1. rhombohedral LaBi2FeO6 (#146), at 5 GPa: r2SCAN meta-GGA lattice constant a 5.908 Å, lattice constant c 14.04 Å, density 8.315 g/cm³, mean distance to the nearest neighbour 2.122 Å, shortest distance from Fe to its first shell of neighbours 1.991 Å, longest distance from Fe to its first shell of neighbours 2.124 Å
2. ferroelectric orthorhombic HfO2, +1.6% biaxial strain in the (010) plane: DFT (PBEsol) lattice constant a 5.288 Å, lattice constant b 4.942 Å, lattice constant c 5.101 Å, density 10.49 g/cm³, mean distance to the nearest neighbour 2.055 Å, shortest distance from O to its first shell of neighbours 2.024 Å [experiment: unstrained HfO2 (phase not stated): density 10.1 g/cm³]